Au (Fm$\bar{3}$m, no. 225), unsupported (111) film with a thickness of 1.19 nm, made, slab of 5 atomic layers, ordered N adlayer (6.8 atoms/nm²) on the top surface by DFT-r2SCAN (remark: not checked against measurements; the adsorbed layer is unstable against desorbing as molecules) → [E(slab + n N) − E(slab) − (n/2) E(N$_2$)]/n without ZPE 2.74 eV